[r2SCAN meta-GGA] Na2SeS4 [Pnma]: bulk modulus = 18 GPa